- TiN(111) with a complete O monolayer at the would-be N positions and 1/3 ML of H bound to O, surface Ti atom (bonded to 2 O and 3 N, and to O of the adsorbate; 1.1 Å below the adsorbate-free surface's top heavy atom; one of 2 alike) beside adsorbed atomic O, θ = 1.08 nm⁻²: PBEsol ΔSCF on r²SCAN+rVV10 geometries (remark: its lab check passed, but had no case like this; an idealized termination; a bond of the surface opens) Ti 2p3/2 core-level shift with respect to the substrate line 0.36 eV
- clean (001)-oriented C54 TiSi2 surface, surface Ti atom (bonded to H and 8 Si; 0.1 Å above the adsorbate-free surface's top heavy atom) beside intact adsorbed SiH4, θ = 0.64 nm⁻²: RPBE ΔSCF on r²SCAN+rVV10 geometries (remark: its lab check passed, but had no case like this; the thin slab distorts; the surface is metastable, as it has a lower form) Ti 2p3/2 core-level shift with respect to the substrate line 0.54 eV